Computed values

1. beta-Ga<sub>2</sub>O<sub>3</sub>, O self-interstitial neighboring Hf replacing Ga, net charge +1, Ga and O sites with coordination numbers 6 and 3 respectively, defect symmetry C1: RPBE at r2SCAN's lattice oxygen–oxygen bond distance in the defect centre 1.558 Å